First-principles data

1. *CO2 → *CO + *O on CH*-precovered Ir(111), 3.9 CH* nm⁻², in-plane cell area 1.03 nm²: harmonic transition-state theory on optB88-vdW//rev-vdW-DF2 (remark: the same calculation in rev-vdW-DF2 missed its lab check on clean surfaces' barriers) log10 of the forward rate constant in s⁻¹ at 200 °C 2.3, log10 of the forward rate constant in s⁻¹ at 300 °C 3.7, log10 of the forward rate constant in s⁻¹ at 400 °C 4.8, log10 kb (s⁻¹ per site, unit coverages) at 300 °C 3.1, base-10 logarithm of the reaction probability per incident gas molecule at 300 °C, if not blocked by the layer -7.9
2. diamond cubic silicon, Pt-As pair (Pt_Si–As_Si), Q = 0, S = 1/2, point group ~Cs: DD-PBE0 on HSE06 geometries spin population summed over all As atoms 0.02 electrons, spin population summed over all Pt atoms 0.22 electrons, spin population summed over all Si atoms 0.76 electrons
3. RuAl(110) (clean surface), surface Ru atom (bonded to 6 Al and 4 Ru, and to Cl of the adsorbate; 0.1 Å above the adsorbate-free surface's top heavy atom; one of 2 alike) beside intact adsorbed SiH2Cl2, coverage = 1.00/nm2: r2SCAN ΔSCF on r2SCAN+rVV10 geometries (remark: its lab check passed, but had no case like this; its calibration, in a metal, may not carry over; at best metastable, as a reacted form is lower) Ru 3d5/2 core-electron binding energy (CEBE) from EF on a scale anchored to one measured line 278.67 eV
4. amorphous multicomponent oxide with In, Ga and Zn cations in a mole ratio of 2:1:3, Zn atom (bonded to 4 O at 1.92 to 2.14 Å), defect-free, melt-quenched sample 1: HSE06 on r2SCAN geometries (remark: such values missed their lab check; a learned potential made the glass) nuclear quadrupole coupling constant C_Q of ⁶⁷Zn 24.9 MHz
5. freestanding Hf0.5Zr0.5O2 membrane with (110) faces and 6 cation layers, derived from the tetragonal P42/nmc polymorph, orientation given in the axes of a 3.6 × 3.6 × 5.2 Å cell, Hf planes alternating with Zr planes, 1 H2O per surface, in-plane cell area 26 Å²: one-shot HSE06 on r2SCAN+rVV10 orbitals and geometries (remark: not checked against measurements; it may have no barrier to the lower form; only metastable) ΔE vs. bulk m-phase (P21/c) and free H2O at 0 K 331.3 meV per cation
6. gas-phase DI channel e⁻ + ClO3 → 2e⁻ + ClO2⁺ + O: PBE0-D3(BJ)//ωB97X-D3(BJ) (remark: not checked against measurements) thermochemical reaction threshold ΔE(0 K) 12.32 eV
7. gas-phase reaction TiEtCl3 → TiCl3 + Et: CCSD(T)//PBE0-D3(BJ) reaction enthalpy for bond cleavage at 298 K 219.4 kJ mol⁻¹
8. adsorbate-free Co(0001), F atom (in F4S; bonded to S; F-S 1.62 Å) of reacted SF6 (split into F4S (on Co) and 2 × F (on Co)), coverage = 1.19/nm2: r2SCAN on r2SCAN+rVV10 geometries (remark: other products may be lower) Bader effective charge of fluorine in the ground state -0.66 e, QTAIM charge of F in the presence of the core hole, including the hole's charge 0.02 e, Bader electron gain ΔN of the adsorbate in response to core ionization (overestimates the transferred charge) 0.74
9. beta-silicon nitride in P63/m, Cr on the Si site, uncharged, 2 unpaired e⁻: PBEsol minimum chromium–nitrogen separation r_min 1.79 angstrom, spring constant for stretching between chromium and the closest nitrogen atom 18.5 eV/Å², distance from Cr to each of its 2nd to 4th closest N neighbours 1.84 angstrom, bond-stretching force constant between chromium and each of its 2nd to 4th closest nitrogen atoms 14.3 eV/Å²
10. amorphous multicomponent oxide with In, Ga and Zn cations in a mole ratio of 4:1:1, O atom (bonded to 2 In, 1 Ga and 1 Zn; 2.78 Å from the defect) at an O vacancy holding one H (charge +1; as H on metal; the missing O was bonded to 2 In, 1 Ga and 1 Zn; nearest metals In at 2.1 Å, Ga at 2.1 Å, In at 2.2 Å, Zn at 2.4 Å and Zn at 3.4 Å): r2SCAN (remark: not checked against measurements; a learned potential made the glass; without the cell's charged background, about 0.2 eV higher per unit of positive charge; with the core hole its sign may differ) initial-state O 1s core-level shift (CLS) from the mean O binding energy in the defect-free film 1.12 eV, O 1s binding energy shift in the initial-state approximation, relative to the same atom without the defect 0.60 eV
11. AuAl in P21/m, Cl on the Al site, 2e Al sublattice, 1st-neighbour Au at 2.61 Å, β = 92°: LAK + defect scattering theory (remark: not checked against measurements) average residual resistivity per at.% over crystal directions, dilute limit 33.1 μΩ cm per at.%
12. a-HfO2 slab with 6.7 surface OH per nm², reaction O-[C4H12NSi]* + Hf(OtBu)4 → O-Hf(OtBu)3* + [C4H12NSi]OtBu (Hf(OtBu)4 = tetrakis(tert-butoxo)hafnium) at a full inhibitor layer of bis(dimethylamino)dimethylsilane (bound by SiMe2(NMe2)2 + H* → SiC4H12N* + C2H7N; 1.7 per nm²), less one molecule per cell,, at a gas pressure of 10 Pa, in a 1.19 nm² simulation cell: transition-state theory on r2SCAN+rVV10 (remark: not checked against measurements; crowded by its periodic images; from a constrained structure, not a true saddle; one patch of a glass that a learned potential made; with estimated vibrations) base-10 logarithm of the Arrhenius A factor for reaction from the adsorbed precursor state in s⁻¹ at 250 °C 9.5, log10 k_fwd (k_fwd in s⁻¹, adsorbed reactant) at 250 °C -2.2